Task: estimate the ωB97M-V//r2SCAN+rVV10 result for H2 adsorbed on a full inhibitor layer of (dimethylamino)trimethylsilane (bound by SiMe3(NMe2) + H* → SiC3H9* + C2H7N; 2.8 per nm²) on non-crystalline SiO2 with 4.1 surface OH groups per square nanometer (simulation cell cross-section 1.45 nm²) (remark: r2SCAN+rVV10 missed its lab check on layers' densities and losses; one patch of a glass that a learned potential made; the slab has a lower form).
Answer: molecular adsorption energy (negative if bound) -0.04 eV

Task: estimate the r2SCAN+rVV10 result for SiH4 adsorbed on amorphous Si3N4 with surface densities of 4.3 NH2 and 4.3 NH per nm² (simulation cell cross-section 1.16 nm²) (remark: not checked against measurements; one patch of a glass that a learned potential made; the slab has a lower form).
Answer: molecular adsorption energy (negative if bound) -0.37 eV

Q: What does rev-vdW-DF2//r2SCAN+rVV10 give for MoO2Cl2 adsorbed on a full inhibitor layer of acetylacetone (enol) (bound by Hacac + OH* → C5H7O2* + H2O; 2.0 per nm²), less one molecule per cell, on amorphous TiO2 with 4.1 OH per nm² (1.46 nm² cell) (remark: not checked against measurements; a better pose may have been missed; one patch of a glass that a learned potential made)?
A: The molecular adsorption energy (negative if bound) is -0.89 eV.

Task: estimate the rev-vdW-DF2//r2SCAN+rVV10 result for MoO2Cl2 adsorbed on a full inhibitor layer of acetic acid (bound by AcOH + OH* → C2H3O2* + H2O; 5.7 per nm²), less one molecule per cell, on wurtzite CoO(0001) with 5.7 bridging OH per nm² (a model of cobalt's native oxide) (1.40 nm² cell) (remark: not checked against measurements; includes a rearrangement of the surface; this method nearly closes the oxide's gap).
Answer: molecular adsorption energy (negative if bound) -1.61 eV

Task: estimate the ωB97M-V//r2SCAN+rVV10 result for H2 adsorbed on OH-terminated a-Al2O3 (7.2 groups/nm²) following O–H* + Ru(tmm)(CO)3(g) → O–Ru(CO)3(tmm·H)* (simulation cell cross-section 1.11 nm²) (remark: not checked against measurements; one patch of a glass that a learned potential made; the precursor's own reaction is doubtful; the slab has a lower form).
Answer: molecular adsorption energy (negative if bound) -0.13 eV

Task: estimate the r2SCAN+rVV10 result for RuO4 adsorbed on a full inhibitor layer of CF3COOH (bound by CF3COOH → C2O2F3* + ½ H2; 6.1 per nm²) on clean Cu(111) surface (simulation cell cross-section 1.48 nm²) (remark: not checked against measurements; it binds more strongly between the inhibitors).
Answer: molecular adsorption energy (negative if bound) -0.27 eV

Q: What does optB88-vdW//r2SCAN+rVV10 give for methanethiol adsorbed on clean Mo(110) surface (simulation cell cross-section 1.12 nm²) (remark: not checked against measurements)?
A: The molecular adsorption energy (negative if bound) is -1.57 eV.

Task: estimate the optB88-vdW//r2SCAN+rVV10 result for bis(ethylcyclopentadienyl)ruthenium adsorbed on a full inhibitor layer of aniline (bound by aniline + OH* → C6H6N* + H2O; 4.2 per nm²), less one molecule per cell, on non-crystalline HfO2 with 6.7 surface OH groups per square nanometer (simulation cell cross-section 1.19 nm²) (remark: not checked against measurements; one patch of a glass that a learned potential made).
Answer: molecular adsorption energy (negative if bound) -0.99 eV

Q: What does optB88-vdW//r2SCAN+rVV10 give for acetic acid adsorbed on pristine (100) surface of TiN (simulation cell cross-section 1.16 nm²) (remark: not checked against measurements; its electronic state is in doubt)?
A: The molecular adsorption energy (negative if bound) is -1.12 eV.

Task: estimate the r2SCAN+rVV10 result for bis(ethylcyclopentadienyl)ruthenium adsorbed on a full inhibitor layer of ethanol (bound by EtOH → C2H5O* + ½ H2; 6.7 per nm²), less one molecule per cell, on clean W(110) surface (simulation cell cross-section 1.48 nm²) (remark: not checked against measurements; the reference layer relaxed to a lower form).
Answer: molecular adsorption energy (negative if bound) -0.61 eV

Q: What does optB88-vdW//r2SCAN+rVV10 give for RuO4 adsorbed on a full inhibitor layer of pivalic acid (bound by tBuCOOH → C5H9O2* + ½ H2; 3.8 per nm²), less one molecule per cell, on clean Ru(0001) surface (simulation cell cross-section 1.57 nm²) (remark: not checked against measurements; the inhibitors move aside, over an unknown barrier)?
A: The molecular adsorption energy (negative if bound) is -4.13 eV.

Task: estimate the optB88-vdW//r2SCAN+rVV10 result for H2O adsorbed on a full inhibitor layer of 3-hexyne (bound by hexyne + H* → C6H11*; 3.0 per nm²) on hydroxylated monoclinic ZrO2(-111), with 4.5 bridging OH per nm² (1.33 nm² cell) (remark: r2SCAN+rVV10 missed its lab check on layers' densities and losses).
Answer: molecular adsorption energy (negative if bound) -1.18 eV

Q: What does r2SCAN+rVV10 give for tricarbonyl(trimethylenemethane)ruthenium adsorbed on a full inhibitor layer of aniline (bound by aniline + OH* → C6H6N* + H2O; 3.9 per nm²), less one molecule per cell, on non-crystalline Ta2O5 with 4.7 surface OH groups per square nanometer (simulation cell cross-section 1.27 nm²) (remark: not checked against measurements; one patch of a glass that a learned potential made; the slab has a lower form)?
A: The molecular adsorption energy (negative if bound) is -0.63 eV.

Q: What does optB88-vdW//r2SCAN+rVV10 give for tricarbonyl(trimethylenemethane)ruthenium adsorbed on a full inhibitor layer of bis(dimethylamino)dimethylsilane (bound by SiMe2(NMe2)2 → SiC6H17N2* + ½ H2; 1.2 per nm²), less one molecule per cell, on bare Pt(111) (1.67 nm² cell) (remark: not checked against measurements)?
A: The molecular adsorption energy (negative if bound) is -3.42 eV.

Q: What does optB88-vdW//r2SCAN+rVV10 give for tricarbonyl(cycloheptatriene)molybdenum adsorbed on Cu native-oxide surrogate, Cu2O(100) with 5.6 bridging OH per square nanometer (simulation cell cross-section 1.43 nm²) (remark: not checked against measurements)?
A: The molecular adsorption energy (negative if bound) is -0.99 eV.

Task: estimate the r2SCAN+rVV10 result for BCl3 adsorbed on bare Ge(100), with buckled dimers (p(2×2)) (1.28 nm² cell) (remark: the adsorbed molecule has a nearly broken bond).
Answer: molecular adsorption energy (negative if bound) -0.99 eV

Q: What does optB88-vdW//r2SCAN+rVV10 give for MoO2Cl2 adsorbed on a full inhibitor layer of 3-hexyne (bound by hexyne → C6H9* + ½ H2; 3.4 per nm²), less one molecule per cell, on clean Co(0001) surface (simulation cell cross-section 1.47 nm²) (remark: not checked against measurements; the reference layer relaxed to a lower form)?
A: The molecular adsorption energy (negative if bound) is -2.40 eV.

Q: What does rev-vdW-DF2//r2SCAN+rVV10 give for tricarbonyl(trimethylenemethane)ruthenium adsorbed on a full inhibitor layer of acetylacetone (enol) (bound by Hacac → C5H7O2* + H*; 2.6 per nm²) on bare C54-TiSi2(001) (1.57 nm² cell) (remark: not checked against measurements; the slab has a lower form)?
A: The molecular adsorption energy (negative if bound) is -0.42 eV.

Q: What does RPBE//r2SCAN+rVV10 give for MoO2Cl2 adsorbed on pristine (110) surface of NiAl (simulation cell cross-section 0.92 nm²) (remark: not checked against measurements; a structure isn't fully relaxed)?
A: The molecular adsorption energy (negative if bound) is -0.78 eV.